bare a-InGaZnO₄, surface Ga atom (bonded to 3 O, and to O of the adsorbate; 2.0 Å below the adsorbate-free surface's top heavy atom) beside intact adsorbed hexafluoroacetylacetone (enol), θ = 0.86 nm⁻² by HSE06 ΔSCF on r2SCAN+rVV10 geometries (remark: its lab check passed, but had no case like this; one small patch, and a learned potential made the glass; its calibration, in a metal, may not carry over; at best metastable, as a reacted form is lower; a bond of the surface opens) → BE(Ga 2p3/2) relative to E_vac of the surface prior to adsorption (single-line experimental calibration) 1123.85 eV